DFT results

IrAl<sub>2</sub> (P4/mmm), ε = +1.5% along [110], all other strain components zero / revPBE / electronic DOS in a window of about ±0.2 eV centered on the Fermi energy: 0.321 states/eV per atom / average Fermi velocity: 8.452 10⁵ m/s
WNbS<sub>4</sub> (P-6m2), (0001) in-plane biaxial strain of +1%, no out-of-plane cell relaxation / GFN1-xTB (tight binding) / electronic DOS in a window of about ±0.2 eV centered on the Fermi energy: 0.761 states/eV per atom / total energy per atom referenced to zero strain: 2.197 meV per atom / average in-plane stress (tensile positive): 1.864 GPa
Ta<sub>2</sub>VC<sub>3</sub> (P-3m1), under uniaxial strain of -2.4% in the [0001] direction / WC / electronic DOS in a window of about ±0.2 eV centered on the Fermi energy: 0.412 states/eV per atom
PtMoTe<sub>4</sub> (P-6m2), biaxial ε<sub>∥</sub> = +1%, (0001) plane / rev-vdW-DF2 / electronic DOS in a window of about ±0.2 eV centered on the Fermi energy: 0.497 states/eV per atom / average in-plane stress (tensile positive): 0.823 GPa
DyPtBi (F-43m) / revPBE (remark: not the ground state) / electronic DOS in a window of about ±0.2 eV centered on the Fermi energy: 5.341 states/eV per atom / average Fermi velocity: 0.287 10⁵ m/s / spin polarisation of the electronic states near the Fermi level: -96.64 % / maximum site-projected spin moment: 4.772 μ_B
Pb<sub>2</sub>Ge<sub>2</sub>C (Cm) / r2SCAN meta-GGA (remark: doubtful) / electronic DOS in a window of about ±0.2 eV centered on the Fermi energy: 0.220 states/eV per atom
NbSe<sub>2</sub>, sheet, uniaxial strain ε<sub>xx</sub> = +3%, x ∥ shortest lattice vector / rev-vdW-DF2 / electronic DOS in a window of about ±0.2 eV centered on the Fermi energy: 0.695 states/eV per atom
calcite-type VBO3 (R-3c) / optB88-vdW / electronic DOS in a window of about ±0.2 eV centered on the Fermi energy: 0.429 states/eV per atom / spin polarisation of the electronic states near the Fermi level: 100 % / maximum site-projected spin moment: 1.898 μ_B
Ti<sub>2</sub>HfCN<sub>2</sub> (I4/mmm), under uniaxial strain of -1.5% in the [001] direction / r2SCAN meta-GGA / electronic DOS in a window of about ±0.2 eV centered on the Fermi energy: 0.354 states/eV per atom / total energy per atom referenced to zero strain: 4.383 meV per atom / uniaxial stress σ (positive in tension): -9.294 GPa
Li<sub>2</sub>CoMnO<sub>4</sub> (I-4m2) / WC / electronic DOS in a window of about ±0.2 eV centered on the Fermi energy: 0.220 states/eV per atom / spin polarisation of the electronic states near the Fermi level: 19.03 % / maximum site-projected spin moment: 2.962 μ_B
CrNbCN (P4/mmm), lattice fixed to that of TiNbCN / DFT (PBE) / electronic DOS in a window of about ±0.2 eV centered on the Fermi energy: 0.371 states/eV per atom / average Fermi velocity: 5.163 10⁵ m/s / spin polarisation of the electronic states near the Fermi level: 3.68 % / maximum site-projected spin moment: 2.308 μ_B / ħω_p (directional average): 5.411 eV / in-plane Drude plasma frequency: 5.449 eV
TiWSi<sub>4</sub> (Amm2), under uniaxial strain of +2% in the [100] direction / DFT (PBEsol) / electronic DOS in a window of about ±0.2 eV centered on the Fermi energy: 0.518 states/eV per atom / total energy per atom referenced to zero strain: 2.713 meV per atom / uniaxial stress σ (positive in tension): 3.063 GPa